Task: estimate the DFT (PBEsol) result for ordered AlP0.5Sb0.5 (P-4m2) (-0.75% uniaxial strain along [001]).
Answer: c13 51.72 GPa, c33 98.54 GPa, c44 45.40 GPa, ΔE vs. the undeformed cell 0.284 meV atom⁻¹, σ_uniaxial (tensile > 0) -0.488 GPa and ν_H 0.275

Q: What does DFT (PBEsol) give for InCu2Sb (P-6m2)?
A: The c13 is 58.97 GPa, the c33 is 161.2 GPa, the c44 is 56.49 GPa, the unscreened plasma energy averaged over polarisation directions is 6.989 eV, the ω_p (basal plane) is 7.449 eV and the c-axis unscreened plasma energy is 5.963 eV.